First-principles data

Formula & Space group & Method & Result \\
\hline
InK$_2$RbSb$_2$ & Ibam, no. 72 & r²SCAN+rVV10 & mean Bader atomic volume of rubidium 33.4 Å3; mean Bader atomic volume of potassium 26.5 Å3; mean Bader atomic volume of indium 25.8 Å3; mean Bader atomic volume of antimony 62.6 Å3 \\
Sc$_2$Ba$_2$O$_5$ & P4/mmm, no. 123 & r²SCAN shifted to the HSE06 gap & direct absorption onset at α = 1 μm⁻¹ 4.01 eV; calculated absorption edge offset above E$_g$ 1.06 eV; direct absorption onset at α = 10 μm⁻¹ 5.45 eV; direct-transition absorption coefficient α(589 nm) 0.00 per μm; ideal solar cell efficiency for a 0.5 μm thick absorber with direct absorption only 0.1 % \\
V$_2$InCs$_3$Cl$_9$ & C2/m, no. 12 & r²SCAN+U+rVV10 & average net Bader charge per Cs atom 0.88 e; average net Bader charge per In atom 0.87 e; average net Bader charge per V atom 1.62 e; average net Bader charge per Cl atom -0.75 e \\
AlPtCoTi & F$\bar{4}$3m, no. 216 & r2SCAN & Ti spin moment magnitude (with SOC) 0.15 μB; Co spin moment magnitude (with SOC) 1.69 μB; Pt spin moment magnitude (with SOC) 0.19 μB; total m$_s$ (with SOC) 1.99 μB per formula unit \\
Os$_6$Yb$_4$O$_{19}$ & I23, no. 197 & r2SCAN & average volume per atom 12.2 A^3/atom \\
CoZrSi$_2$ & Immm, no. 71 & r2SCAN & L* value 75; colour parameter a* -1; yellowness (b*) 1; C* 2 \\
YSrSi$_3$ & Cmcm, no. 63 & r2SCAN & plasma frequency 3.84 eV; square root of the mean-square Fermi velocity 4.93 ×10⁵ m/s; ρλ 18.1 ×10⁻¹⁶ Ω m²; lowest plasma frequency ω$_p$ 2.43 eV; maximum plasma frequency 5.15 eV; electrical resistivity times electron mean free path (ρ·λ) for transport along the best axis 11.2 ×10⁻¹⁶ Ω m² \\
C$_4$H$_{12}$AlN & P2$_1$/c, no. 14 & r²SCAN+rVV10 & K/G 2.00; longitudinal sound velocity v$_L$ 3.65 km s⁻¹; shear-wave speed c$_s$ 2.00 km s⁻¹; average sound speed v$_{avg}$ 2.23 km s⁻¹; Debye temperature (Θ$_D$) 322 K; minimum phonon thermal conductivity 1.0 W/m-K \\
Pd$_3$K$_3$P$_2$ & R$\bar{3}$m, no. 166 & r2SCAN & formation enthalpy -0.51 eV/atom \\
Mo2P4O15 & P21/c & r²SCAN+U & mass density 3.13 g/cm^3 \\
SnFeCaF$_6$ & P4$_2$nm, no. 102 & r²SCAN+U & tin electric field gradient (V$_{zz}$) -8.78 ×10²¹ V/m²; electric field gradient asymmetry η at the tin nucleus 0.60 \\
fluorite HfO$_2$ & - & r²SCAN with spin–orbit coupling & spin splitting of the valence band 0.00 meV; α (VB spin splitting) 0.00 eV Å; conduction-band spin splitting Δ$_c$ 0.00 meV; linear spin-splitting coefficient of the conduction band 0.00 eV Å \\